GaIn2Sb3Se9, 2D sheet by DFT (LDA) (remark: doubtful) → ionization potential 5.22 eV
MnFePt2Ni4 intermetallic (Pmm2) by DFT (PBE) → density of states within about 0.2 eV of the Fermi level 0.699 states/eV per atom, spin polarisation near the Fermi level -33.11 %, largest spin moment on one atom 3.561 μB